formula  space group  case  functional  remark  result
(11-1)-oriented Cu2GaAlSe2S2 surface  C2, no. 5  S-terminated, with Ga beneath, from the bulk band edges  HSE06  -  conduction band minimum below the vacuum level 3.9 eV
YSbSe3  P21/m  interstitial Se  r2SCAN+rVV10 with HSE06 band edges  further charges may be stable  luminescence band width at 300 K for capture of an electron by the defect with charge -1 0.31 eV
(100)-oriented tantalum hemicarbide surface  Pnma, no. 62  Ta-terminated, with C beneath  r²SCAN  -  surface formation energy 3.9 J m⁻²
delafossite copper scandium oxide  R-3m, no. 166  vacancy on the Cu sublattice  r2SCAN with HSE06 band edges  -  unpaired-electron count n_unp at a net charge of 0 1; unpaired-electron count n_unp at a net charge of -1 0.00
Ga4SnSb2Te  I-42m  neutral Te vacancy, Te-rich  r2SCAN+rVV10  -  formation energy before relaxation 3.72 eV; ΔM_tot 0.0 μ_B
AgCu2TaSe4  P-42m, no. 111  Ag-site Sr  r2SCAN+rVV10 with HSE06 band edges  -  zero-phonon line (ZPL) for hole capture at q = 0 1.82 eV; relaxation energy E_rel (hole capture, initial charge 0) 0.12 eV; average phonon energy ⟨ħω⟩ for hole trapping at a defect of charge 0 23 meV; lower bound on the electron–phonon coupling strength (Huang–Rhys S) for hole capture at defect charge 0 5.2; crossing-point barrier for nonradiative multiphonon hole capture by the center in charge state 0 6.06 eV; free-to-bound emission peak (radiative hole capture, initial q = 0) 1.70 eV
(010)-oriented double perovskite Sr2NdBiO6 surface  -  O-terminated, with O and SrO beneath, from the bulk band edges  r²SCAN  4f levels left out  E_vac − E_VBM 6.2 eV
InAl2Sb3  Cc, no. 9  Sb self-interstitial, defect formation energy minimized over growth conditions  r2SCAN+rVV10 with HSE06 band edges  further charges may be stable  defect formation energy at the valence band maximum (q = -3) 8.16 eV
(114)-oriented TbBi2O4Br surface  P4/mmm, no. 123  BiO2-terminated, with TbBr beneath  r²SCAN  4f levels left out  occupied surface-state energy relative to the VBM 0.23 eV; direction-averaged surface stress (tensile positive) -0.5 N/m
Cd2(SO4)(OH)2  C2/c, no. 15  Cd-site Li, defect formation energy minimized over growth conditions  r2SCAN with HSE06 band edges  further charges may be stable  defect formation enthalpy with the Fermi energy at midgap 1.19 eV
monoclinic lithium boron nitride  -  B-on-N antisite defect, 4e site (0.07, 0.56, 0.78)  DD-RSH-CAM  -  double acceptor level (-/2-) above E_v 4.22 eV; double acceptor level (-/2-) below E_c 1.70 eV
BaPd2S4  P21/m  interstitial H  r2SCAN with HSE06 band edges  further charges may be stable  transition level (+/-) above E_v 1.27 eV; transition level (+/-) below E_c 0.52 eV
alpha-alumina  -  complex formed by Al-site Ga and O-site N  HSE06  Ga_Al–N_O(+4) may not be converged; shallow levels aren't counted  most positive stable charge state 4 e
defect chalcopyrite CdGa2Se4  I-4  (100) surface, ending in Se over Se and CdGa2, from the bulk band edges  HSE06  -  conduction band minimum below the vacuum level 4.6 eV
La2Pd2In  P4/mbm  (100) surface, ending in In over Pd and, on the other side, ending in Pd over La  r²SCAN  -  mean specific surface energy 1.09 J m⁻²; average tensile surface stress (τ_11 + τ_22)/2 0.4 N/m
zircon-type hafnium silicate  -  complex formed by Si-site P and Si-site P  HSE06  some electrons of P_Si–P_Si(-6) may be the host's own; P_Si–P_Si(-6) may not be converged; the host may rearrange around P_Si–P_Si(-6); some electrons of P_Si(-3) may be the host's own  binding energy E_b ((P_Si–P_Si)′′′′′′ from P_Si′′′ + P_Si′′′, positive = bound) -0.91 eV